| crystal | space group | method | net spin moment [μB per atom] |
|---|---|---|---|
| Cs3 Fe1 Li1 O4 | Cc | r2SCAN+U | 0.00 |